The (100) facet of CsCuBr3 (space group I4/mmm) (14.6 Å thick layer) was studied in r2SCAN+SOC (remark: doubtful: it includes the strain energy of another functional's geometry), where its surface energy γ equals 0.14 J m⁻².